Simulation summary

clean Ir(111), surface Ir atom (bonded to 9 Ir, and to Hf of the adsorbate; 0.1 Å above the adsorbate-free surface's top heavy atom) beside the adsorbed product of the step Hf(NMe2)4 → Hf(NMe2)3* + NMe2*, areal coverage of 0.98 per square nanometer by r²SCAN ΔSCF on r²SCAN+rVV10 geometries (remark: its lab check passed, but had no case like this; the product may have lower forms) => EB(Ir 4f7/2) (EF = 0, calibrated to one experimental line) 60.37 eV, Ir 4f7/2 chemical shift referenced to the substrate's own Ir 4f7/2 line -0.44 eV, Ir 4f7/2 XPS shift due to initial-state effects, measured from the substrate's own peak -0.58 eV, core-hole screening contribution to the Ir 4f7/2 BE shift relative to the substrate signal 0.14 eV